[rev-vdW-DF2] trigonal PtCr2Se2Te4 (space group P3m1, #156), biaxial ε∥ = +3%, (0001) plane: (0001) out-of-plane strain = -3.221 %
[PBE+D3(BJ)] trigonal Sn2SSe3 (space group P-3m1, #164), biaxial ε∥ = +1.5%, (0001) plane: (0001) out-of-plane strain = -1.727 %
[r²SCAN] trigonal AlWN2 (space group P3m1, #156), biaxial ε∥ = +2.4%, (0001) plane: (0001) out-of-plane strain = -1.327 %
[GGA-PBE] TiCoNi2Al2 (space group P3m1), +2% biaxial strain in the (0001) plane: (0001) out-of-plane strain = -1.090 %
[PBE+D3(BJ)] NbW2MoS8 (space group P3m1), -2% biaxial strain in the (0001) plane: (0001) out-of-plane strain = 0.614 %
[PBE+D3(BJ)] hexagonal MoSSe (space group P-6m2, #187), biaxial ε∥ = -1%, (0001) plane: (0001) out-of-plane strain = 0.374 %
[GGA-PBEsol] trigonal AlBN2 (space group P3m1, #156), biaxial ε∥ = -2.4%, (0001) plane: (0001) out-of-plane strain = 0.836 %
[r²SCAN] AlV2C MAX phase (space group P6_3/mmc, #194), biaxial ε∥ = +2%, (0001) plane: (0001) out-of-plane strain = -1.271 %
[PBE+D3(BJ)] TaSn2Se6 (space group P-3m1), +1% biaxial strain in the (0001) plane: (0001) out-of-plane strain = -0.712 %
[GGA-PBEsol] rhombohedral AlZnScO4 (space group R3m, #160), biaxial ε∥ = +1%, (0001) plane: (0001) out-of-plane strain = -0.867 %
[r²SCAN+D3(BJ)] trigonal GeSnS3Se (space group P3m1, #156), biaxial ε∥ = -4.5%, (0001) plane: (0001) out-of-plane strain = 2.958 %
[GGA-PBE] rhombohedral AlGa3P4 (space group R3m, #160), biaxial ε∥ = +1.2%, (0001) plane: (0001) out-of-plane strain = -0.511 %
[GGA-PBE] δ-MoN (space group P63mc), +1.5% biaxial strain in the (0001) plane: (0001) out-of-plane strain = -0.854 %
[GGA-PBE] trigonal ZnHgCdS3 (space group P3m1, #156), biaxial ε∥ = -2%, (0001) plane: (0001) out-of-plane strain = 1.522 %
[PBE+D3(BJ)] trigonal SnTaSe4 (space group P-3m1, #164), biaxial ε∥ = -1.5%, (0001) plane: (0001) out-of-plane strain = 0.870 %
[GGA-PBE] hexagonal AuMg3 (space group P6_3/mmc, #194), biaxial ε∥ = +1.6%, (0001) plane: (0001) out-of-plane strain = -0.540 %
[PBE+D3(BJ)] trigonal Sn4S5Se3 (space group P3m1, #156), biaxial ε∥ = +2.4%, (0001) plane: (0001) out-of-plane strain = -2.149 %
[PBE+D3(BJ)] trigonal NbWS3Te (space group P3m1, #156), biaxial ε∥ = +0.8%, (0001) plane: (0001) out-of-plane strain = -0.663 %
[PBE+D3(BJ)] trigonal Sn2S3Se (space group P3m1, #156), biaxial ε∥ = +2%, (0001) plane: (0001) out-of-plane strain = -2.061 %
[GGA-PBEsol] rhombohedral Sc4YN5 (space group R-3m, #166), biaxial ε∥ = -4.5%, (0001) plane: (0001) out-of-plane strain = 2.181 %
[GGA-PBEsol] rhombohedral In3Au2Sb (space group R3m, #160), biaxial ε∥ = +1%, (0001) plane: (0001) out-of-plane strain = -1.182 %
[GGA-PBEsol] rhombohedral Al4NiPt3 (space group R3, #146), biaxial ε∥ = +1%, (0001) plane: (0001) out-of-plane strain = -0.904 %
[GGA-PBE] calcite-type ScBO3 (space group R-3c), +3.6% biaxial strain in the (0001) plane: (0001) out-of-plane strain = -3.486 %
[GGA-PBE] hexagonal Fe4MnNb (space group P-6m2, #187), biaxial ε∥ = +3%, (0001) plane: (0001) out-of-plane strain = -1.571 %
[GGA-PBEsol] wurtzite ZnTe (space group P6_3mc, #186), biaxial ε∥ = +1.5%, (0001) plane: (0001) out-of-plane strain = -0.804 %
[GGA-PBEsol] hexagonal Ru3PrB2 (space group P6/mmm, #191), biaxial ε∥ = -1%, (0001) plane: (0001) out-of-plane strain = 0.752 %
[GGA-PBEsol] rhombohedral FeTiLa2O6 (space group R-3, #148), biaxial ε∥ = +1%, (0001) plane: (0001) out-of-plane strain = -1.009 %
[GGA-PBEsol] Y2In2AlN5 (space group R-3m), +2% biaxial strain in the (0001) plane: (0001) out-of-plane strain = -1.127 %
[GGA-PBEsol] trigonal HgCdTe2 (space group P3m1, #156), biaxial ε∥ = +1%, (0001) plane: (0001) out-of-plane strain = -0.765 %
[GGA-PBEsol] hexagonal MoW2N3 (space group P-6m2, #187), biaxial ε∥ = -2%, (0001) plane: (0001) out-of-plane strain = 1.387 %
[GGA-PBEsol] rhombohedral AlGa2LuS6 (space group R3, #146), biaxial ε∥ = +4.5%, (0001) plane: (0001) out-of-plane strain = -3.726 %
[PBE+D3(BJ)] trigonal Nb4SSe7 (space group P3m1, #156), biaxial ε∥ = -2%, (0001) plane: (0001) out-of-plane strain = 0.787 %